* orthorhombic yttrium copper telluride (Y4CuTe3) (space group Cmmm): DFT-HSE06 formation enthalpy -1.18 eV/atom
* tetragonal Ag2BeSiTe4 (space group I-4): Boltzmann equation in r2SCAN+rVV10 r2SCAN BTE coherent share of κ_lat at room temperature 6.20 %, lattice thermal conductivity anisotropy ratio κ_max/κ_min at room temperature (BTE, r2SCAN) 1.19, smallest principal value of the lattice thermal conductivity tensor at room temperature from the Boltzmann transport equation with r²SCAN 1.31 W m⁻¹ K⁻¹, r2SCAN+vdW average phonon linewidth-to-frequency ratio at room temperature 2.7 %, average lattice thermal conductivity at room temperature from the Boltzmann transport equation with r2SCAN 1.48 W m⁻¹ K⁻¹
* orthorhombic strontium zinc antimonide (SrZnSb2) (space group Pnma), (4 1 0) surface: DFT-r2SCAN work function Φ 3.81 eV
* hexagonal mercury arsenide (HgAs2) (space group P6_3/mmc): Boltzmann transport with scattering in proportion to the density of states (r2SCAN's bands fitted to HSE06's, with spin-orbit coupling) S (undoped, T = 600 K, τ⁻¹ ∝ DOS) 21 μV K⁻¹, Seebeck coefficient at 600 K and an electron concentration of 10²¹ cm⁻³ with a scattering rate proportional to the density of states -21 μV K⁻¹, thermopower at 600 K for hole doping of 10²¹ cm⁻³ in the DOS scattering model 1 μV K⁻¹
* hexagonal magnesium platinum silicide (Mg2PtSi) (space group P6_3/mmc): the bands' velocities (r2SCAN, with PBEsol's spin-orbit correction) Drude plasma frequency from r2SCAN, SOC-corrected where applicable 4.34 eV
* Ti5Si3 (space group P63/mcm): anisotropic Eliashberg theory in r2SCAN superconducting transition temperature from anisotropic Eliashberg theory in r2SCAN, including any correction for spin-orbit coupling 0.0 K
* monoclinic ordered Sr0.5Ca0.5O2 (space group C2): r2SCANh volume per atom 13.8 Å^3/atom
* cubic ordered In0.75Al0.25Bi (space group P-43m): r2SCAN+rVV10 crystal density 7.56 g cm⁻³, energy relative to the most stable decomposition products 90 meV per atom, cohesive energy Ec 2.66 eV/atom, DOS at the Fermi level 0.27 per eV per atom